shorted metal-ferroelectric-metal structure of Pca2_1 Hf0.5Zr0.5O2(001) with Ti-terminated TiN(111) as top and bottom electrodes, 8 cation planes thick, ordered alloy, rock-salt TiN strained to fit the film, abrupt single-domain model, polarization counted from cubic fluorite, with 1/2 F added for each outermost cation at its top interface, polarized toward the top interface, at the interface that the polarization points toward; r2SCAN+rVV10 (remark: not checked against measurements; the film reconstructed here); area-normalised count of contacts from film hafnium to electrode titanium 12.6 per nm²; min. contact length (film Hf to electrode Ti) 2.82 Å; mean contact distance between the film's hafnium and the electrode's titanium atoms 3.27 Å; area-normalised count of contacts from film zirconium to electrode titanium 13.9 per nm²; min. contact length (film Zr to electrode Ti) 2.92 Å; mean contact distance between the film's zirconium and the electrode's titanium atoms 3.37 Å